DFT results

With PBEsol, we obtain for La2InGaO6 [R3] a bulk modulus B0 of 136 GPa. When Ir (Fm-3m) is measured, the bulk modulus is 355 GPa (fcc). Calculations on Ir with LAK yield a bulk modulus B0 of 323 GPa.